Computed values

With HSE06 on r²SCAN geometries, we obtain for a Ga atom (bonded to 4 O; 3.77 Å from the defect) at an O vacancy (charge +2; the missing O was bonded to 2 Ga; nearest metals Ga at 2.5 Å, Ga at 2.9 Å, Ga at 3.2 Å, Ga at 3.4 Å and Ga at 3.6 Å) in amorphous Ga2O3 (remark: such values missed their lab check; a learned potential made the glass; includes a lasting rearrangement of the glass) a C_Q(⁷¹Ga) of -18.7 MHz.
With r²SCAN+rVV10, we obtain for the band of the symmetric Si-C stretch of CH3 bonded to Si (mixed with the symmetric Si-O stretch of O bonded to two Si; one mode per cell) at the reacting site before the step O-SiMe3* + Si2Cl6 → O-Si(SiCl3)Cl2* + SiMe3Cl (earlier: SiMe3(NMe2) binds at O-H and loses NMe2 as HNMe2; SiCl3 = trichlorosilyl) on low-cristobalite SiO2(101) (single-silanol coverage: 4.9 nm⁻²) (in-plane cell area of 1.6 nm²) a bond length averaged over the stretching bonds of 1.860 Å and a bond-parallel Cartesian force constant k_∥ between the two bonded atoms of 15.3 eV/Å².
Calculations on a C atom (in C2H6N; bonded to 3 H and N; one of 2 alike) of the adsorbed product of the step Ti(NMe2)4 → Ti(NMe2)3* + NMe2* on Mo(110) slab with a p(2×1) array of O adatoms in threefold-coordinated hollows (½ monolayer) (coverage 0.89 × 10¹⁴ cm⁻²) with r²SCAN ΔSCF on r²SCAN+rVV10 geometries (remark: not checked against measurements; the product may have lower forms) yield a core-level C 1s binding-energy shift (relative to C bonded to 3 H and N in gaseous Ti(NMe2)4, a mean over 8 such atoms, after adding the adsorbate-free surface's work function) of -0.50 eV, an initial-state part of the C 1s shift (relative to C bonded to 3 H and N in gaseous Ti(NMe2)4, a mean over 8 such atoms, after adding the adsorbate-free surface's work function) of 1.64 eV and a final-state (screening) part of the C 1s shift (relative to C bonded to 3 H and N in gaseous Ti(NMe2)4, a mean over 8 such atoms, after adding the adsorbate-free surface's work function) of -2.14 eV.
With LAK on r²SCAN geometries, we obtain for an H on metal at interstitial H (charge -1) in amorphous mixed oxide of indium, gallium and zinc in the atomic proportions 1:3:2 (remark: such values missed their lab check, which had only other elements; a learned potential made the glass; some sites aren't minima in HSE06; some sites include a lasting rearrangement of the glass; most sites probably have a lower form) a ²H C_Q magnitude (mean of 31 sites) of 0.061 MHz, a lowest absolute value of C_Q(²H) across 31 sites of 0.024 MHz, a highest absolute value of C_Q(²H) across 31 sites of 0.105 MHz, a SD (1σ) of abs(C_Q) for ²H over 31 sites of 0.020 MHz, a site-averaged ²H quadrupolar coupling magnitude abs(C_Q) over 5 sites bonded to 1 Ga of 0.078 MHz and a ⟨abs(C_Q)⟩ of ²H over 6 sites bonded to 1 Ga and 1 Zn of 0.069 MHz.
Calculations on an ordered monolayer of the thiol C11H24S (R-SH → RS* + ½ H2, R = undecyl) on pristine Ta(110) (packing density 5.21 molecules/nm², 2 per supercell) with optB88-vdW on rev-vdW-DF2 geometries (remark: this kind of calculation missed its lab check; such changes were mostly too negative; noisy by about 0.05 eV) yield a ΔΦ of -2.46 eV.
With HSE06 ΔSCF, we obtain for a Si atom (bonded to 3 O at 1.59 to 1.62 Å and 1 N at 1.70 Å; bonded to the added O; 1.1 Å into the amorphous Si4O5N2 from the interface) at interstitial O (charge 0; 0.5 Å into the Si from the interface) in a stack of Si4O5N2/Si(001) interface (remark: atoms' shifts narrowly missed their lab check; one small model of the interface; the frozen core made Si's shifts 12% too large in test molecules) a defect-induced shift in the Si 2p binding energy of the same atom of 0.81 eV.
With PBEsol, we obtain for ZnO in P63mc (wurtzite structure, under a constant hydrostatic pressure of 8 GPa, in shear on (0001) along [1-100], other stresses relaxed, stress and strain counted from the hydrostatic state) a Cauchy shear stress at 1.4% shear strain of 0.42 GPa, a Cauchy shear stress at 3.5% shear strain of 1.05 GPa, a Cauchy shear stress at 7% shear strain of 2.06 GPa, a Cauchy shear stress at 10.5% shear strain of 2.99 GPa, a Cauchy shear stress at 14% shear strain of 3.80 GPa and a Cauchy shear stress at 17.5% shear strain of 4.51 GPa.
Calculations on Ti5Si3 deposition via 5 Ti(C6H6)2(g) + 9 SiH2I2(g) → Ti5Si3(s) + 10 C6H6(g) + 6 SiHI3(g) + 6 H2(g) with ωB97M(2) with measured sublimation enthalpies and rev-vdW-DF2's formation energy of the solid (remark: the same calculation in ωB97M-V missed its lab check) yield a reaction enthalpy ΔH at T = 298 K of -6.88 eV.
Calculations on the band of the bend of CH bonded to two C and Si (mixed with the bend of CH bonded to two C; C-C stretch of CH bonded to two C; the 3rd highest in wavenumber of 3 such; one mode per cell) at the reacting site after the step Si-H* + CoCp2 → Si-C5H5* + CoH(C5H5) on H/Si(100)-(2×1) at 1 ML coverage (one H on each dimerized Si) (in-plane cell area of 1.2 nm²) with PBEsol (remark: not checked against measurements; the product may have lower forms; rough, from few k-points) yield an IR band intensity per simulation cell (sum over both field directions parallel to the surface) of 100 km/mol.
With r²SCAN+rVV10//rev-vdW-DF2, we obtain for the reaction Rh(Cp)* → Rh(cyclo[CCHCHCHCH])* + H* on Si-terminated MnP-type RhSi(011) (axes b < a < c) precovered with 15.2 Si per nm² (in-plane cell area 1.58 nm²) (remark: the same calculation in rev-vdW-DF2 missed its lab check on clean surfaces' barriers; the surface itself rearranges; it binds differently on the clean surface) a ΔE_a,app (covered − clean), with gas-phase reference states of -0.59 eV.
With rev-vdW-DF2//r²SCAN+rVV10, we obtain for the etch step (*Ge)2GeCl2 → the surface without it + GeCl2(g) (GeCl2 leaving; once the site has reacted with 1 HCl) on Si0.5Ge0.5(100)-(2×1):Cl (one Cl per dimer atom) (at the Ge that starts bonded to Cl at 2.17, Cl at 2.18, Ge at 2.45 and Ge at 2.46 Å, whose 2.45 Å bond breaks, whose 2.46 Å bond breaks, 1.22 nm² cell) (remark: r2SCAN+rVV10 missed its lab check on barriers; includes the strain of a crowded layer; one random arrangement of the alloy) an activation barrier of 0.96 eV, a backward barrier from a reaction intermediate of 0.53 eV and an effective barrier (largest energy rise from an earlier to a later state along the pathway, including desorption) of 1.24 eV.
Calculations on the (Ge(Zr)–C(O)) defect complex in monoclinic zirconium(IV) oxide in P2_1/c, #14 (charge +4, at a 3-fold site of O, C1 symmetry, local vibrational mode: the highest of 3, mainly a stretch of O-C) with r2SCAN (remark: its lab check passed, but had no case like this) yield a harmonic wavenumber of 1524 cm-1, a harmonic vibrational wavenumber after ¹²C → ¹³C isotopic substitution of the defect's C of 1486 cm-1 and a harmonic wavenumber after ¹⁶O → ¹⁸O isotopic substitution of one oxygen atom 1.26 Å from the defect's carbon of 1496 cm-1.
With RPBE//r²SCAN+rVV10, we obtain for the reaction O-H* + SiH(NMe2)3 → O-SiH(NMe2)2* + HNMe2 (first ligand exchange) on hydroxylated monoclinic HfO2(-111), with 2.3 terminal OH, 2.3 bridging OH and 2.3 H2O per nm² (1.31 nm² cell) (remark: r2SCAN+rVV10 missed its lab check on barriers) a kinetic barrier, largest minimum-to-TS energy rise of 1.44 eV, an apparent activation energy (TS relative to the separated reactants) of 2.09 eV, an E_a,rev (largest minimum-to-saddle rise) of 1.83 eV and an overall reaction barrier, maximum energy rise from any state to a subsequent state, including product desorption of 2.09 eV.
Calculations on the first activated complex in the rupture of the Ga-N bond of the GaN model cluster Ga(NH2)2(NH3)-NHGa(NH2)2(NH3) by the F⁻ anion in aqueous medium (3 further explicit waters, etchant at 1 mol/L, a path on which the metal first binds the new group; at this point: Ga-F forms) with ωB97M-V/SMD//B3LYP-D4 yield a Wiberg bond index of the Ga–N bond to the leaving group of 0.48, an IAO net charge q(Ga) of the central atom of 1.20 e, an intrinsic atomic orbital (IAO) charge of the departing nitrogen of -0.93 e and a Wiberg bond order of the Ga–F bond being formed of 0.19.
Calculations on the gas-phase protolysis HfF4 + (CH3)2NNH2 → Hf(CH3N(CH3)NH)F3 + HF with collision-limit rate theory on ωB97M-V//ωB97X-D3(BJ) (remark: this method missed its lab check on rates; no saddle was found, and the real rate may be far lower) yield an upper limit to log10 of the reaction efficiency k/k_coll at 100 °C (high-pressure limit) of -7.9, an upper limit to log10 of the reaction efficiency k/k_coll at 200 °C (high-pressure limit) of -6.4, an upper limit to log10 of the reaction efficiency k/k_coll at 300 °C (high-pressure limit) of -5.5 and an upper limit to log10 of the reaction efficiency k/k_coll at 400 °C (high-pressure limit) of -4.8.
Calculations on initially bare ZrN(100), after adsorbing 1.2 I per nm² (0.84 nm² cell) with r²SCAN+rVV10 yield a mean Bader charge before modification of surface Zr bonded to 1 I of the added atoms of 2.00 e, a mean net atomic charge (Bader) after modification, surface Zr with 1 added I neighbors of 2.11 e, a mean Zr–N back-bond length before modification, for back bonds that stay intact, surface Zr bonded to 1 of the added I of 2.267 Å and a mean bond distance from surface Zr carrying 1 added I to its back-bonded N neighbours, intact bonds, after modification of 2.299 Å.